## perovskite calcium titanate(0 1 0) slab (Pnma), outermost layer CaO, subsurface O, from the bulk band edges
hybrid DFT (HSE06) results
electron affinity (EA): 1.18 eV